[r2SCAN] orthorhombic ZrFeSi (zirconium iron silicide) (Pnma): average QTAIM atomic volume of Zr = 13.9 Å^3, average QTAIM atomic volume of Fe = 13.8 Å^3, average QTAIM atomic volume of Si = 18.5 Å^3
[r2SCAN] monoclinic SrPt2S4 (strontium platinum sulfide) (P21/m): dNN(S–S) = 2.09 Å, minimum platinum–sulfur bond distance d_min = 2.32 Å, minimum strontium–sulfur bond distance d_min = 3.01 Å
[r²SCAN+rVV10] triclinic CsIn2ZrCl8 (cesium indium zirconium chloride) (P-1): formation enthalpy = -1.8 eV atom⁻¹
[r2SCAN] monoclinic ScZr5Ir6 intermetallic (C2/m): hyperbolic window width = 0.00 eV, average imaginary part of the interband relative permittivity (800–2500 nm) = 36
[r²SCAN+U] Al2V2O7 (C2/c): net magnetic moment μ = 0.2 μB/atom
[r2SCAN] Ca3ZrSi2O9 (P21/c): average QTAIM atomic volume of Ca = 12.0 Å^3, average QTAIM atomic volume of Zr = 10.3 Å^3, average QTAIM atomic volume of Si = 2.8 Å^3, average QTAIM atomic volume of O = 16.0 Å^3
[r²SCAN+rVV10] monoclinic K3LaCl6 (potassium lanthanum chloride) (P21/c): m*_DOS (electrons) = 39 m_0, 300 K effective density of conduction-band states NC = 6.1e+21 per cm³, ΔE to next CB = 0.00 eV, valence-band hole effective mass = 17 m_0, density of states effective mass of holes = 19 m_0, effective valence band density of states (300 K) = 2.1e+21 per cm³
[r2SCAN] orthorhombic La3Cu4Zn4 intermetallic (Immm): plasma energy ħω_p = 3.46 eV, r.m.s. Fermi speed = 3.75 ×10⁵ m/s, product of resistivity and mean free path = 16.6 ×10⁻¹⁶ Ω m², lowest plasma frequency ωp = 3.02 eV, highest plasma frequency ωp in any direction = 4.01 eV, product of resistivity and electron mean free path along the most favourable axis = 13.0 ×10⁻¹⁶ Ω m²
[r2SCAN] monoclinic Sr3CaPd intermetallic (C2/m): real dielectric function ε1(633 nm) = -8.1, Im(ε) at 633 nm = 5.7
[r2SCAN] orthorhombic Zn2Ga5Sn intermetallic (Immm): unscreened Drude plasma energy = 7.95 eV, lowest unscreened intraband plasma energy over electric-field directions = 7.52 eV, energy of the lowest plasmon mode = 13.52 eV, LSPR quality factor −ε′/ε″ (λ = 633 nm) = 1.5, solar absorptance αs (opaque) = 13 %, daylight transmittance of a 10 nm film = 8 %
[HSE06] monoclinic C32H20Cl4Cu2N2O8 (C2/m): theoretical band gap = 3.9 eV
[r²SCAN+rVV10] Y3TiBi5 (P63/mcm): real dielectric function ε1(633 nm) = 2.3, Im(ε) at 633 nm = 24
[r2SCAN] TlZrF5 (P21/c): formation enthalpy = -3.5 eV atom⁻¹
[r²SCAN+rVV10] Na4ScPa3Te8 (R-3m): formation enthalpy = -1.1 eV atom⁻¹
[r2SCAN] tetragonal TiAgZn4 intermetallic (P4/mmm): average imaginary part of the interband relative permittivity (800–2500 nm) = 33
[r2SCAN] Mo3Cr (Cmmm): Vzz at the Cr nucleus = 2.05 ×10²¹ V/m², quadrupole asymmetry parameter for chromium = 0.39, magnitude of e²qQ/h at the Cr site = 7.42 MHz, max. NQR freq. (Cr) = 3.81 MHz
[r2SCAN] orthorhombic Y4ZnTe (yttrium zinc telluride) (Pnma): m(Zn) = 0.05 μB
[r2SCAN] orthorhombic Sr2ZnUS5 (strontium zinc uranium sulfide) (Cmc21): conduction-band effective mass along a = 3.8 m_0
[r2SCAN] tetragonal ZrTa2Al intermetallic (P4mm): optical absorption per unit volume of a small spherical particle in water between 400 and 700 nm = 11 μm²/μm³, optical absorption per unit volume of a small spherical particle in water between 700 and 1350 nm = 4.4 μm²/μm³
[r2SCAN] orthorhombic La5RuGe2 (lanthanum ruthenium germanide) (Pbam): La 5d partial density of states at the Fermi level per eV per La atom = 0.96, La 4f partial density of states at the Fermi level per eV per La atom = 0.088, Ru 4d partial density of states at the Fermi level per eV per Ru atom = 0.26, Ge 4s partial density of states at the Fermi level per eV per Ge atom = 0.006, Ge 4p partial density of states at the Fermi level per eV per Ge atom = 0.19
[r2SCAN] MgCu4Bi (F-43m): imaginary part of the dielectric constant due to interband transitions at 0.5 eV = 7.6, imaginary part of the dielectric constant due to interband transitions at 0.75 eV = 48, imaginary part of the dielectric constant due to interband transitions at 1 eV = 56, imaginary part of the dielectric constant due to interband transitions at 1.25 eV = 48, imaginary part of the dielectric constant due to interband transitions at 1.5 eV = 39, imaginary part of the dielectric constant due to interband transitions at 2 eV = 22
[r²SCAN+rVV10] rhombohedral Cs3Be2Cl8 (cesium beryllium chloride) (R-3m): magnetization = 0.031 T, spin polarization at the Fermi level = -94 %
[r2SCAN] orthorhombic Ti2Pd8Ge (titanium palladium germanide) (Immm): number of electrons in occupied 3d states per Ti atom = 2.7, normalized first moment of the occupied Ti 3d projected density of states about EF = -2.45 eV, number of electrons in occupied 4d states per Pd atom = 9.3, normalized first moment of the occupied Pd 4d projected density of states about EF = -3.34 eV, number of electrons in occupied 4s states per Ge atom = 1.4, normalized first moment of the occupied Ge 4s projected density of states about EF = -9.64 eV
[HSE06] monoclinic Ba3La2UP6 (barium lanthanum uranium phosphide) (C2/m): theoretical minimum direct band gap = 1.14 eV, theoretical band gap with SOC = 1.07 eV, theoretical lowest direct energy gap with spin–orbit effects = 1.14 eV